Calculated properties

When orthorhombic Sr3CaAs2H2 (space group Fmmm, no. 69) is calculated with PBEsol, the energy of mixing from Sr2AsH and Ca2AsH in the P4/mmm structure is 13.34 meV/atom.